DFT results

gas-phase dissociative ionization e⁻ + InMe(CF3) → In(CF3)⁺ + CH3 + 2 e⁻
functional: CCSD(T)//ωB97X-D3(BJ)
remark: not checked against measurements
thermochemical threshold E_th(0 K): 9.00 eV

gas-phase electron-impact dissociative ionization Mg(NH2) + e⁻ → Mg⁺ + NH2 + 2e⁻
functional: PBE0-D3(BJ)//ωB97X-D3(BJ)
remark: not checked against measurements
thermochemical threshold E_th(0 K): 9.48 eV

gas-phase dissociative ionization e⁻ + Hf(OMe)4(NCMe) → Hf(OMe)4 + MeCN⁺ + 2 e⁻, NCMe: acetonitrile
functional: PBE0-D3(BJ)//ωB97X-D3(BJ)
remark: not checked against measurements
thermochemical threshold E_th(0 K): 12.06 eV

the gas-phase dissociative ionization e⁻ + C5F12 → n-C3F7⁺ + C2F5 + 2 e⁻, parent molecule: perfluoropentane
functional: B2GP-PLYP-D3(BJ)//ωB97X-D3(BJ)
remark: this method's mean absolute error is over its lab check's limit
thermochemical threshold E_th(0 K): 12.71 eV

I⁻ + InI2⁺ ion-pair channel of gas-phase InI3 under electron impact
functional: B2GP-PLYP-D3(BJ)//ωB97X-D3(BJ)
remark: not checked against measurements
thermochemical threshold E_th(0 K): 6.99 eV

the gas-phase dissociative ionization e⁻ + MoCp2H → MoCpH⁺ + Cp + 2 e⁻
functional: r²SCAN-D4//ωB97X-D3(BJ)
remark: not checked against measurements
thermochemical threshold E_th(0 K): 11.08 eV

gas-phase dissociative ionization e⁻ + BF3(PMe3) → BF3 + PMe3⁺ + 2 e⁻
functional: B2GP-PLYP-D3(BJ)//ωB97X-D3(BJ)
remark: not checked against measurements
thermochemical threshold E_th(0 K): 8.35 eV

electron-impact cracking of SiF2(NH2) gas to SiF2⁺ + NH2 + 2e⁻
functional: ωB97M-V//ωB97X-D3(BJ)
remark: not checked against measurements
thermochemical threshold E_th(0 K): 13.17 eV

gas-phase ion-pair formation e⁻ + MeCHO → CH3CO⁺ + H⁻ + e⁻, parent molecule: acetaldehyde
functional: PBE0-D3(BJ)//ωB97X-D3(BJ)
remark: not checked against measurements
thermochemical threshold E_th(0 K): 10.12 eV

the gas-phase dissociative electron attachment e⁻ + SiHEt2 → SiHEt⁻ + C2H5
functional: CCSD(T)//ωB97X-D3(BJ)
remark: not checked against measurements
thermochemical threshold E_th(0 K): 1.75 eV

dissociative electron attachment to gas-phase AlClBr2 yielding Br⁻ and AlClBr
functional: PBE0-D3(BJ)//ωB97X-D3(BJ)
remark: not checked against measurements
thermochemical threshold E_th(0 K): 0.85 eV

electron-attachment-induced fragmentation of vapor-phase Ga(O)H into GaH⁻ and neutral O
functional: r²SCAN-D4//ωB97X-D3(BJ)
remark: not checked against measurements
thermochemical threshold E_th(0 K): 4.26 eV